Compound; Space group; Case; Method; Remark; Result; observed
tetragonal ordered Mg0.25Zn0.25Hg0.5S; No. 121; -; DFT (PBEsol); -; formation energy from the elements -0.7 eV/atom; -
KYS2; P-3m1; -; DFT (PBEsol); -; calculated smallest direct gap 2.863 eV; -
CuAu-ordered In0.5Ga0.5Sb; No. 115; -; DFT (PBEsol); -; cell volume per atom 32 Å³ per atom; -
trigonal ordered Mg0.75Zn0.25O; No. 156; under uniaxial strain of +2% in the [0001] direction; BLYP; -; "E_strain 2.667 meV per atom; axial stress under uniaxial loading (tensile positive) 3.349 GPa"; -
tetragonal ordered AlAs0.8Sb0.2; No. 82; under uniaxial strain of +1.6% in the [001] direction; GFN1-xTB (tight binding); -; cell volume per atom 22 Å³ per atom; -
orthorhombic ordered BaS0.25Se0.75; No. 47; -; r2SCAN meta-GGA; -; cell volume per atom 36 Å³ per atom; -
tetragonal Ba2P (barium phosphide); No. 141; -; r2SCAN meta-GGA; -; cell volume per atom 49 Å³ per atom; -
SrCuGa; P4/nmm; -; DFT (PBEsol); -; "crystallographic density Dx 5.382 g/cm^3; ⟨dNN⟩ 2.719 Å; a 4.369 Å; cell parameter along the c axis 7.143 Å; average Cu-site bond length (4 nearest neighbors) 2.496 Å"; -
tetragonal intermetallic ZrHfRu; No. 107; -; r2SCAN meta-GGA; -; cell volume per atom 19 Å³ per atom; -
Sc8Zr2ZnHg; I4/mmm; +2% uniaxial strain along [110], other dimensions held; HSE12s; -; calculated Eg 0.0 eV; -
Li2LaYSe4; P2/m; -; r²SCAN+D3(BJ); -; "⟨ε∞⟩ 5.991; n_avg (long-wavelength limit, mean over directions) 2.448"; -
trigonal NaLiZnO2 (sodium lithium zinc oxide); No. 156; -; DFT-LDA; -; calculated smallest direct gap 1.892 eV; -
NiAs-type IrSb; -; -; r2SCAN meta-GGA; -; Debye temperature derived from elastic moduli 281.5 K; -
cubic ZrTe (zirconium telluride); No. 225; -; DFT (PBEsol); -; "density of states within about 0.2 eV of the Fermi energy 1.012 states/eV per atom; ⟨vF⟩ 5.812 10⁵ m/s; polycrystalline shear modulus in the Voigt-Reuss-Hill approximation 24.17 GPa; aggregate Young's modulus Y (VRH) 66.90 GPa; structural energy difference relative to the P-6m2 form 432.3 meV per atom; Voigt-Reuss-Hill Poisson ratio ν_VRH 0.384"; -
tetragonal In2CdSiN4; No. 121; under 10 GPa; MACE-MPA-0 (machine-learned potential); -; cell volume per atom 13 Å³ per atom; -
orthorhombic BaTiF6 (barium titanium fluoride); No. 67; keeping the BaZrF6 lattice; N12-SX; -; calculated Eg 6.0 eV; -
rhombohedral PtNi2Si4 (platinum nickel silicide); No. 166; -; MACE-MPA-0 (machine-learned potential); -; minimum optical phonon frequency ω_min at the Γ point (imaginary modes negative) 78.17 cm⁻¹; -
Ca2PF; Pmmn; -; r2SCAN meta-GGA; -; "a 3.885 Å; unit-cell parameter b 4.277 Å; cell parameter along the c axis 10.21 Å; crystallographic density Dx 2.548 g/cm^3; ⟨dNN⟩ 2.611 Å"; -
Li4ZnN2; R-3m; -; DFT (PBEsol); -; static dielectric constant 10; -
Hg4As5P3; P1; -; HSE06 hybrid DFT; -; cell volume per atom 26 Å³ per atom; -
monoclinic PbBr3 (lead bromide); No. 12; +1.12% shear, axes [100] and [010]; HSE06 hybrid DFT; -; calculated smallest direct gap 2.907 eV; -
monoclinic intermetallic HfTaIr2; No. 6; -; DFT-LDA; -; cell volume per atom 16 Å³ per atom; -
tetragonal MgS (magnesium sulfide); No. 136; -; r²SCAN+D3(BJ); -; formation energy from the elements -1.7 eV/atom; MgS (Fm-3m): formation enthalpy -84.39 kcal/mol (298 K)
rhombohedral Mg2GaBiO6 (magnesium gallium bismuth oxide); No. 146; -4.5% biaxial strain parallel to (10-10); DFT (PBEsol); without LO-TO splitting; highest phonon wavenumber at q = 0 (without LO–TO splitting) 672 cm⁻¹; -